DFT results

DFT (r2SCAN) predicts that WRu2Pt (P4/mmm) has a perceptual lightness L* of 86, a CIELAB a* of 0.00, a b* value of 2 and a C* of 2.

DFT (r2SCAN) predicts that Sc6Te3Se2S (C2/m, monoclinic) has a N(EF) with SOC of 0.13 per eV per atom.